First-principles data

compound & system & method & remark & result \\
\hline
a-HfO$_2$ with an OH site density of 6.7 sites/nm² & reaction OH* + OctSH → C8H17S* + H2O (OctSH = 1-octanethiol), in-plane cell area 2.39 nm² & ωB97M-V//r2SCAN+rVV10 & not checked against measurements; one patch of a glass that a learned potential made & adsorbed-product state energy with respect to the isolated reactants -1.29 eV; reaction energy between isolated reactants and isolated products -0.36 eV; reaction energy between isolated reactants and isolated products, surface annealed -0.57 eV; energy cost of desorbing the volatile by-product 0.93 eV \\
amorphous SiO2 with 4.1 OH per nm² & reaction Si(OH)(OtBu)3 → C12H27O4Si* + H* (by O-H scission, and then H2O leaves to the gas; Si(OH)(OtBu)3 = tris(tert-butoxy)(hydroxy)silane) at a full inhibitor layer of (dimethylamino)trimethylsilane (bound by SiMe3(NMe2) + H* → SiC3H9* + C2H7N; 2.8 per nm²), 1.45 nm² cell, gas at 10 Pa & transition-state theory on optB88-vdW//r2SCAN+rVV10 & not checked against measurements; a higher saddle may lie on the way; an unconfirmed saddle; one patch of a glass that a learned potential made; the slab has a lower form; with estimated vibrations & log k (base 10, k in s⁻¹) for the surface reaction from the adsorbed state at 250 °C -14.9 \\
bare TiN(100) & trimethylgallium adsorbed on a full inhibitor layer of aniline (bound by aniline → C6H6N* + ½ H2; 4.5 per nm²), less one molecule per cell,, 1.78 nm² cell, gas at 10 Pa & transition-state theory on optB88-vdW//r2SCAN+rVV10 & not checked against measurements; with estimated vibrations & log₁₀ of the equilibrium fractional surface coverage of the undissociated molecule at 250 °C, reactions excluded -4.1 \\
clean W(110) & reaction [C8H17O3P]H* + Hf(NMe2)4 → [C8H17O3P]Hf(NMe2)3* + HNMe2 (Hf(NMe2)4 = tetrakis(dimethylamido)hafnium) at a full inhibitor layer of octylphosphonic acid (bound by OctPO3H2 → PC8H18O3* + ½ H2; 5.4 per nm²), less one molecule per cell,, in-plane cell area 1.48 nm² & rev-vdW-DF2//r2SCAN+rVV10 & not checked against measurements; from a constrained structure, not a true saddle; the reference layer relaxed to a lower form & transition-state energy relative to the separated reactants 5.69 eV; transition-state energy relative to the adsorbed state 6.17 eV \\